Calculated properties

Calculations on on Ru(0001), the step Ru(cyclo-CH2CHCHCHCHCH)(CO)3(a) → Ru(CO)3(a) + cyclo-CH2CHCHCHCHCH(a) with rev-vdW-DF2 (remark: the saddle is mainly another motion than the bond's breaking) yield a breaking Ru-C bond distance at the TS of 2.49 Å, a magnitude of the TS imaginary frequency with the slab atoms held fixed of 61 cm-1, a net Bader charge on the adsorbate in the activated complex of -0.79 e and a ΔZPE‡ (forward) of -0.01 eV.